Within PET-OMAD-S (machine-learned potential), Ag2NbBaSb4 (space group P4mm) (remark: without LO-TO splitting) is found to have a maximum zone-center phonon frequency (no LO-TO splitting) of 174 cm-1.